compound  symmetry  system  method  a [Å]  lattice constant b [Å]  c-axis lattice parameter [Å]  mean dopant–neighbour distance over the 5 closest atoms [Å]  relative variation of the volume per atom [%]
orthorhombic CuAl2O2S2  Imma  As substituting for S (As_S), 1 in every 8 substituted  GGA-PBEsol  5.851  7.251  8.602  2.444  1.140